Simulation summary

| Crystal | Symmetry | System | Method | Spin population summed over all B atoms [electrons] | Spin population summed over all Mg atoms [electrons] | Spin population summed over all N atoms [electrons] |
|---|---|---|---|---|---|---|
| h-boron nitride | P6_3/mmc, #194 | magnesium substituting for boron (MgB), q=+1, S=1, approx. C3v, expt. lattice | r2SCAN on HSE06 geometries | 0.03 | 0.00 | 1.97 |